Computed values

[r2SCAN ΔSCF on r2SCAN+rVV10 geometries] adsorbate-free Cu (100) facet, surface Cu atom (bonded to H and 8 Cu; level with the adsorbate-free surface's top heavy atom; one of 4 alike) beside reacted trisilylamine (split into H8NSi3 (on Cu) and H (on Cu)), adsorbed at an areal density of 0.99/nm² (remark: its lab check passed, but had no case like this; other products may be lower): core-level Cu 2p3/2 binding energy (from the Fermi level, calibrated to one measured line) = 932.65 eV, core-level Cu 2p3/2 binding-energy shift (relative to the substrate's own line) = -0.16 eV, initial-state part of the Cu 2p3/2 shift (relative to the substrate's own line) = -0.39 eV, final-state (screening) part of the Cu 2p3/2 shift (relative to the substrate's own line) = 0.23 eV